Computed values

1. Hf2S3Te in Pm, sheet, 1 layer: rev-vdW-DF2 near-Fermi-level density of states (DOS, window half-width ≈ 0.2 eV) 0.113 states/eV per atom
2. Ni3Cu7 in C2/m, (100) surface, 12.4 Å film: r2SCAN surface energy σ 2.3 J m-2